DFT results

* an isolated pair of neutral B and P atoms, lowest electronic state found, head-on collision, by centre-of-mass energy: scalar-relativistic MP2 (remark: not checked against measurements) distance of closest approach (at 1000 eV) 0.276 Å
* free pair of neutral potassium and gallium atoms, lowest-energy state found, zero impact parameter, as a function of c.m. collision energy: scalar-relativistic CCSD(T) (remark: not checked against measurements) distance of closest approach (at 1000 eV) 0.519 Å, distance of closest approach (at 3000 eV) 0.347 Å
* free pair of neutral rubidium and lanthanum atoms, lowest-energy state found, zero impact parameter, as a function of c.m. collision energy: scalar-relativistic Hartree-Fock (remark: not checked against measurements) distance of closest approach (at 1 eV) 2.933 Å, distance of closest approach (at 3 eV) 2.484 Å, distance of closest approach (at 10 eV) 2.051 Å, distance of closest approach (at 30 eV) 1.673 Å, distance of closest approach (at 100 eV) 1.293 Å, distance of closest approach (at 300 eV) 0.976 Å
* free pair of neutral antimony and gold atoms, lowest-energy state found, zero impact parameter, as a function of c.m. collision energy: scalar-relativistic MP2 (remark: not checked against measurements) distance of closest approach (at 1 eV) 1.981 Å, distance of closest approach (at 3 eV) 1.899 Å, distance of closest approach (at 10 eV) 1.736 Å, distance of closest approach (at 30 eV) 1.532 Å, distance of closest approach (at 100 eV) 1.274 Å, distance of closest approach (at 300 eV) 1.024 Å
* free pair of neutral scandium and iron atoms, lowest-energy state found, zero impact parameter, as a function of c.m. collision energy: scalar-relativistic MP2 (remark: not checked against measurements; far from CCSD(T), as second order isn't enough) distance of closest approach (at 3 eV) 1.266 Å, distance of closest approach (at 10 eV) 1.198 Å, distance of closest approach (at 30 eV) 1.073 Å
* an isolated pair of neutral La and Lu atoms, lowest electronic state found, head-on collision, by centre-of-mass energy: scalar-relativistic r2SCAN (remark: not checked against measurements) distance of closest approach (at 300 eV) 0.993 Å, distance of closest approach (at 1000 eV) 0.745 Å, distance of closest approach (at 3000 eV) 0.552 Å
* free pair of neutral cesium and hafnium atoms, lowest-energy state found, zero impact parameter, as a function of c.m. collision energy: scalar-relativistic MP2 (remark: not checked against measurements; lacks spin-orbit coupling, which matters here; less sure, as one determinant describes the pair poorly) distance of closest approach (at 3 eV) 2.240 Å
* an isolated pair of neutral Fe and Tl atoms, lowest electronic state found, head-on collision, by centre-of-mass energy: scalar-relativistic LDA (remark: not checked against measurements) distance of closest approach (at 300 eV) 0.885 Å, distance of closest approach (at 1000 eV) 0.657 Å, distance of closest approach (at 3000 eV) 0.4787 Å
* free pair of neutral carbon and xenon atoms, lowest-energy state found, zero impact parameter, as a function of c.m. collision energy: scalar-relativistic ωB97M-V (remark: not checked against measurements) distance of closest approach (at 1 eV) 1.935 Å, distance of closest approach (at 3 eV) 1.710 Å, distance of closest approach (at 10 eV) 1.447 Å, distance of closest approach (at 30 eV) 1.202 Å, distance of closest approach (at 100 eV) 0.920 Å, distance of closest approach (at 300 eV) 0.662 Å
* free pair of neutral chlorine and gallium atoms, lowest-energy state found, zero impact parameter, as a function of c.m. collision energy: scalar-relativistic ωB97M-V (remark: not checked against measurements) distance of closest approach (at 1 eV) 1.599 Å, distance of closest approach (at 3 eV) 1.541 Å, distance of closest approach (at 10 eV) 1.408 Å, distance of closest approach (at 30 eV) 1.213 Å, distance of closest approach (at 100 eV) 0.942 Å, distance of closest approach (at 300 eV) 0.710 Å
* free pair of neutral molybdenum and tellurium atoms, lowest-energy state found, zero impact parameter, as a function of c.m. collision energy: scalar-relativistic LDA (remark: not checked against measurements) distance of closest approach (at 1 eV) 1.922 Å, distance of closest approach (at 3 eV) 1.856 Å, distance of closest approach (at 10 eV) 1.709 Å, distance of closest approach (at 30 eV) 1.510 Å, distance of closest approach (at 100 eV) 1.224 Å, distance of closest approach (at 300 eV) 0.959 Å
* an isolated pair of neutral Sc atoms, lowest electronic state found, head-on collision, by centre-of-mass energy: scalar-relativistic MP2 (remark: not checked against measurements) distance of closest approach (at 3000 eV) 0.321 Å
* free pair of neutral calcium and zinc atoms, lowest-energy state found, zero impact parameter, as a function of c.m. collision energy: scalar-relativistic Hartree-Fock (remark: not checked against measurements) distance of closest approach (at 1 eV) 2.720 Å, distance of closest approach (at 3 eV) 2.177 Å, distance of closest approach (at 10 eV) 1.678 Å, distance of closest approach (at 30 eV) 1.299 Å, distance of closest approach (at 100 eV) 0.976 Å, distance of closest approach (at 300 eV) 0.723 Å
* free pair of neutral scandium and arsenic atoms, lowest-energy state found, zero impact parameter, as a function of c.m. collision energy: scalar-relativistic ωB97M-V (remark: not checked against measurements) distance of closest approach (at 1 eV) 1.835 Å, distance of closest approach (at 3 eV) 1.738 Å, distance of closest approach (at 10 eV) 1.546 Å, distance of closest approach (at 30 eV) 1.304 Å, distance of closest approach (at 100 eV) 1.025 Å, distance of closest approach (at 300 eV) 0.770 Å
* free pair of neutral zinc and indium atoms, lowest-energy state found, zero impact parameter, as a function of c.m. collision energy: scalar-relativistic PBE0 (remark: not checked against measurements) distance of closest approach (at 1 eV) 2.144 Å, distance of closest approach (at 3 eV) 1.932 Å, distance of closest approach (at 10 eV) 1.652 Å, distance of closest approach (at 30 eV) 1.385 Å, distance of closest approach (at 100 eV) 1.112 Å, distance of closest approach (at 300 eV) 0.873 Å
* free pair of neutral magnesium and zirconium atoms, lowest-energy state found, zero impact parameter, as a function of c.m. collision energy: scalar-relativistic ωB97M-V (remark: not checked against measurements) distance of closest approach (at 1000 eV) 0.4979 Å, distance of closest approach (at 3000 eV) 0.3253 Å
* free pair of neutral tellurium and mercury atoms, lowest-energy state found, zero impact parameter, as a function of c.m. collision energy: scalar-relativistic PBE0 (remark: not checked against measurements) distance of closest approach (at 1000 eV) 0.776 Å, distance of closest approach (at 3000 eV) 0.570 Å
* free pair of neutral fluorine and indium atoms, lowest-energy state found, zero impact parameter, as a function of c.m. collision energy: scalar-relativistic PBE0 (remark: not checked against measurements) distance of closest approach (at 1000 eV) 0.4798 Å, distance of closest approach (at 3000 eV) 0.3126 Å
* free pair of neutral silver and tin atoms, lowest-energy state found, zero impact parameter, as a function of c.m. collision energy: scalar-relativistic PBE0 (remark: not checked against measurements) distance of closest approach (at 1 eV) 2.039 Å, distance of closest approach (at 3 eV) 1.925 Å, distance of closest approach (at 10 eV) 1.726 Å, distance of closest approach (at 30 eV) 1.495 Å, distance of closest approach (at 100 eV) 1.228 Å, distance of closest approach (at 300 eV) 0.972 Å
* free pair of neutral lithium and tungsten atoms, lowest-energy state found, zero impact parameter, as a function of c.m. collision energy: scalar-relativistic CCSD(T) (remark: not checked against measurements; lacks spin-orbit coupling, which matters here; less sure, as one determinant describes the pair poorly) distance of closest approach (at 1 eV) 1.749 Å, distance of closest approach (at 3 eV) 1.581 Å
* an isolated pair of neutral Se and Br atoms, lowest electronic state found, head-on collision, by centre-of-mass energy: scalar-relativistic MP2 (remark: not checked against measurements) distance of closest approach (at 1000 eV) 0.612 Å
* free pair of neutral germanium and cesium atoms, lowest-energy state found, zero impact parameter, as a function of c.m. collision energy: scalar-relativistic Hartree-Fock (remark: not checked against measurements) distance of closest approach (at 1 eV) 2.517 Å, distance of closest approach (at 3 eV) 2.265 Å, distance of closest approach (at 10 eV) 1.869 Å, distance of closest approach (at 30 eV) 1.537 Å, distance of closest approach (at 100 eV) 1.192 Å, distance of closest approach (at 300 eV) 0.917 Å
* free pair of neutral tantalum and thallium atoms, lowest-energy state found, zero impact parameter, as a function of c.m. collision energy: scalar-relativistic r2SCAN (remark: not checked against measurements) distance of closest approach (at 300 eV) 1.022 Å, distance of closest approach (at 1000 eV) 0.779 Å, distance of closest approach (at 3000 eV) 0.588 Å
* free pair of neutral aluminum and tantalum atoms, lowest-energy state found, zero impact parameter, as a function of c.m. collision energy: scalar-relativistic r2SCAN (remark: not checked against measurements; lacks spin-orbit coupling, which matters here) distance of closest approach (at 1 eV) 1.920 Å, distance of closest approach (at 3 eV) 1.799 Å, distance of closest approach (at 10 eV) 1.562 Å, distance of closest approach (at 30 eV) 1.307 Å, distance of closest approach (at 100 eV) 1.031 Å